Simulation summary

formula	symmetry	case	method	remark	result	lab value
Cd2HgS3	P3m1	substitutional indium impurity at the mercury site (site 2 of 2), 1 in 6	DFT-PBEsol	-	lattice constant a 4.163 Å; lattice constant c 20.20 Å; mean distance from the doped site to its 4 nearest neighbours 2.501 Å; change in volume per atom 0.860 %	-
ordered Sn0.5Ge0.5Si2N4	Pm	neutral nitrogen antisite on the silicon site (site 4 of 4), 28-atom cell	DFT-PBE	-	net spin moment of the cell 1 μB; largest spin moment on one atom 0.338 μB	-
ordered Cd0.25Mg0.25Zn0.5Te	Pm	-	hybrid DFT (HSE06)	doubtful: it includes the strain energy of another functional's geometry	energy of mixing from CdZn3Te4 and CdMg3Te4 in the Pm structure 10.96 meV/atom	-
tetragonal tungsten disilicide	I4/mmm	substitutional arsenic impurity at the silicon site, 1 in 18	PET-OMat-S (machine-learned potential)	-	substitution energy 1.19 eV	-
ZrSnS2Se2	Pm	sheet, 3 layers	hybrid DFT (HSE06)	doubtful	electron affinity 6.44 eV	-
ordered Hf0.5Ti0.5VZn6	I4/mmm	-	DFT (LDA)	doubtful: it includes the strain energy of another functional's geometry	formation energy -0.09 eV/atom	-
MgScGaO4	R3m	-	DFT-PBEsol	-	lattice constant a 3.299 Å; lattice constant c 25.05 Å; density 4.283 g/cm³; mean distance to the nearest neighbour 1.971 Å; mean distance from Ga to its 5 nearest neighbours 1.923 Å	-
potassium tetrachloropalladate(II) (K2PdCl4)	P4/mmm	neutral potassium vacancy, 28-atom cell, from the pure elements	DFT (r2SCAN)	-	formation energy 5.03 eV	-
ordered In0.75Ga0.25P	Cm	-	r2SCAN+rVV10	doubtful: it includes the strain energy of another functional's geometry	formation energy -0.37 eV/atom	-
TiCoNiSi6	P3m1	neutral hydrogen in an interstitial position, 36-atom cell	DFT-PBE	-	largest shift of a host atom 0.092 Å	-
PtCu	C2/m	-	DFT-PBEsol	-	formation energy -0.11 eV/atom	-
SrCaSi(001) surface	Pnma	13.5 Å film	DFT-PBEsol	-	ionization energy 2.53 eV	-
Fe2CoNi	P4/mmm	-	DFT-PBE	-	lattice constant a 2.905 Å; lattice constant c 5.458 Å	-
MgYRu(010) surface	Cmcm	9.1 Å film	DFT-PBEsol	-	density of states within about 0.2 eV of the Fermi level 1.052 states/eV per atom	-
CoPdTe4	P2/m	neutral tellurium vacancy (next to 2 Co and 1 Pd), under -1.6% of biaxial strain in the (001) plane ({10-10} on the underlying hexagonal axes), 24-atom cell	DFT (LDA)	-	mean outward shift of the defect site's first shell of neighbours 0.087 Å; largest shift of a host atom 0.110 Å	-
rock-salt GaAs	Fm-3m	-	GFN1-xTB (tight binding)	-	bulk modulus 70 GPa	GaAs (F-43m): bulk modulus 75.3 GPa (298 K, adiabatic)